1. tetragonal TiSiSb (100) (P4/nmm), 9.0 Å slab: SOGGA (remark: doubtful: the k-mesh, or the interpolation on it, may be too coarse) electronic density of states near the Fermi level (within about 0.2 eV) 0.733 states/eV per atom
2. CdBr2 (R-3m): r2SCAN+D3(BJ) theoretical lowest direct band-gap energy E_dir 3.502 eV
3. SrB2C2, (100) thin film, approximately 8 Å in thickness, {110}-oriented in the parent tetragonal frame, gallium in place of the outermost boron: MGGAC work function φ 4.38 eV
4. tetragonal Sc5Co4Sn (110) (P4/mmm), 4.3 Å slab: DFT-r2SCAN electronic density of states near the Fermi level (within about 0.2 eV) 0.696 states/eV per atom, spin polarization near EF -19.69 %